At the r2SCAN+rVV10 level, the reaction Si-Si + CH3OH → Si-OCH3 + H-Si of one molecule with one Si-Si bond in amorphous H12Si108 (a-Si:H, 10 at.% H) (at one 2.38 Å bond picked as typical, with the attacked Si bonded to 4 Si, and the leaving Si to 4 Si at angles of 96°, 110° and 131° to the bond, with the molecule beside it, before it reacts) (remark: a learned potential made the glass) shows a Bader charge on the attacked Si atom of 0.03 e, a leaving Si Bader charge of 0.13 e, a Bader charge on the O atom of the molecule of -1.20 e and a transferred-H Bader charge of 0.61 e.
At the r2SCAN+rVV10 level, the reaction Si-CH3 + CH3OH → Si-OCH3 + CH4 of one molecule with one Si-CH3 bond in organosilicate glass (SiCOH) with one methyl group to three Si (modelled as Si30C10O55H30) (at one 1.84 Å bond picked for a low transition state, with the attacked Si bonded to 3 O and 1 C, and the leaving C to 3 H and 1 Si at angles of 110°, 111° and 112° to the bond, in the product) (remark: the glass is a bond-switching model) shows a Bader charge on the attacked Si atom of 3.25 e and a Bader charge on the O atom of the molecule of -1.39 e.
According to r2SCAN+rVV10, the reaction Si-N + HCl → Si-Cl + H-N of one molecule with one Si-N bond in vitreous Si2N2O (before the molecule arrives at one representative 1.72 Å Si–N bond, attacked Si coordinated by 4 N, leaving N by 3 Si at 118° and 128° to that bond) (remark: a learned potential made the glass) has a Bader charge on the attacked Si atom of 3.10 e and a leaving N Bader charge of -2.32 e.
According to r2SCAN+rVV10, the reaction Si-O + HBr → Si-Br + H-O of one molecule with one Si-O bond in BPSG with an atomic ratio B:P:Si = 3:2:14 (modeled as Si28B6P4O75) (one typical site, d(Si–O) = 1.63 Å, ∠Si–O–Si = 141°, attacked Si coordination 4 O, leaving O coordination 2 Si, molecule not yet present) (remark: the glass is a bond-switching model) has a Bader charge on the attacked Si atom of 3.27 e and a leaving O Bader charge of -1.64 e.
At the r2SCAN+rVV10 level, the reaction Si-O + HCl → Si-Cl + H-O of one molecule with one Si-O bond in a-SiOₓ (x = 1.75, Si40O70 model) (at one 1.62 Å bond picked as typical, with the attacked Si bonded to 3 O and 1 Si, and the leaving O to 2 Si at an angle of 156° to the bond, in the product) (remark: the glass is a bond-switching model) shows a Bader charge on the attacked Si atom of 2.26 e, a leaving O Bader charge of -1.48 e, a Bader charge on the Cl atom of the molecule of -0.75 e and a transferred-H Bader charge of 0.66 e.
At the r2SCAN+rVV10 level, the reaction Si-O + H2S → Si-SH + H-O of one molecule with one Si-O bond in non-crystalline SiO2 with 1 mol of OH per 6 mol of Si (simulation cell Si36O75H6) (transition state of the reaction at one 1.61 Å bond chosen for a low-energy saddle point, where the Si under attack has 4 O neighbours and the leaving O has 2 Si, its other bond lying at 140° to this one) (remark: the glass is a bond-switching model; the highest of 2 saddles) shows a Bader charge on the attacked Si atom of 3.10 e, a leaving O Bader charge of -1.46 e, a Bader charge on the S atom of the molecule of -0.61 e and a transferred-H Bader charge of 0.64 e.
At the r2SCAN+rVV10 level, the reaction Si-O + H2S → Si-SH + H-O of one molecule with one Si-O bond in phosphosilicate glass (PSG) with P:Si = 1:8 (Si32P4O74 model) (at the transition state for a single 1.63 Å bond picked because its product lies low, with 4 O on the attacked Si and 2 Si on the leaving O at 137° to the bond) (remark: the glass is a bond-switching model) shows a Bader charge on the attacked Si atom of 3.19 e, a leaving O Bader charge of -1.53 e, a Bader charge on the S atom of the molecule of -0.50 e and a transferred-H Bader charge of 0.56 e.
According to r2SCAN+rVV10, the reaction Si-O + H2S → Si-SH + H-O of one molecule with one Si-O bond in CH2-bridged OSG (SiCOH) with CH2 at 25% of the bridging sites (modeled as Si32C16O48H32) (product of the attack on Si with 3 O and 1 C neighbours, at one 1.63 Å bond chosen for a low-lying transition state, the departing O joined to 2 Si at 138° to the bond) (remark: the glass is a bond-switching model) has a Bader charge on the attacked Si atom of 3.02 e, a leaving O Bader charge of -1.49 e, a Bader charge on the S atom of the molecule of -0.66 e and a transferred-H Bader charge of 0.63 e.
At the r2SCAN+rVV10 level, the reaction Si-O + H2S → Si-SH + H-O of one molecule with one Si-O bond in organosilica glass (SiCOH) with equimolar CH3 and Si (model composition Si22C22O33H66) (after reaction at a typical Si–O bond with length 1.63 Å and Si–O–Si angle 133°, attacked Si initially having 3 O and 1 C neighbors, leaving O having 2 Si) (remark: the glass is a bond-switching model) shows a Bader charge on the attacked Si atom of 3.02 e, a leaving O Bader charge of -1.47 e, a Bader charge on the S atom of the molecule of -0.69 e and a transferred-H Bader charge of 0.64 e.
According to r2SCAN+rVV10, the reaction Si-N + H2 → Si-H + H-N of one molecule with one Si-N bond in a-SiCN:H with 21 at.% H (modeled as Si46N32C26H28) (at one 1.84 Å bond picked for a low product, with the attacked Si bonded to 1 N and 3 C, and the leaving N to 3 Si at angles of 84° and 132° to the bond, at the transition state) (remark: the glass is a bond-switching model) has a Bader charge on the attacked Si atom of 2.73 e, a leaving N Bader charge of -2.09 e, an AIM charge on the attacking hydrogen atom from the reactant molecule of -0.39 e and a transferred-H Bader charge of 0.25 e.